Computed values

With r2SCAN+rVV10, we obtain for NaAgRe2O8 (I-4) a V/N of 13.4 Å³ per atom. With r2SCAN+U, we obtain for delafossite platinum cobaltate a V/N of 10.3 Å³ per atom. With r2SCAN+rVV10, we obtain for potassium magnesium phosphate (KMgPO4) (Pna21) a V/N of 14.5 Å³ per atom. Calculations on LaRhZn2Al2 (Cmmm) with PBEsol yield a V/N of 17.8 Å³ per atom.